Simulation summary

crystal, method, remark, reaction energy (each species adsorbed separately) [eV]
the reaction AlH(CH3)2I* + ScI2* → AlH(CH3)I* + Sc(CH3)I2* on Al/Sc-terminated Al3Sc(111), r2SCAN+rVV10//rev-vdW-DF2, this method puts whole depositions too far uphill, -0.30